According to r2SCAN+U+rVV10, tetragonal Ca2FeO3Br (space group No. 129) has an average Bader charge of Ca of 1.58 e, an average Bader charge of Fe of 1.81 e, an average Bader charge of O of -1.40 e and an average Bader charge of Br of -0.78 e.
According to DFT (r2SCAN), LiNdP4N8 (space group Pnma) has an average Bader charge of Li of 0.88 e, an average Bader charge of Nd of 2.20 e, an average Bader charge of P of 3.65 e and an average Bader charge of N of -2.21 e.
According to DFT (r2SCAN), tetragonal LiAg5Cl8 (space group No. 82) has an average Bader charge of Li of 0.91 e, an average Bader charge of Ag of 0.72 e and an average Bader charge of Cl of -0.57 e.
According to DFT (r2SCAN), trigonal Ca2ScS3 (space group No. 164) has an average Bader charge of Ca of 1.47 e, an average Bader charge of Sc of 1.70 e and an average Bader charge of S of -1.55 e.